DFT results

[r2SCAN+rVV10] cubic InP (110) with a stannite Cu2CdGeTe4 (001) overlayer: work of separation = 0.56 J/m², shortest distance across = 2.20 Å, interface dipole = -0.02 eV